Crystal & Space group & Method & Remark & DOS within ~0.2 eV of E$_F$ [states/eV per atom] & Spin polarisation in the vicinity of the Fermi level [%] & Largest single-site spin moment (m$_{max}$) [μB] & observed \\
\hline
B2 MnPd & Pm-3m & r2SCAN & not the ground state & 0.509 & -46.02 & 4.145 & MnPd (CuAuI type, P4/mmm): ordered moment = 4.4 μB (for Mn, 298 K, neutron diffraction) \\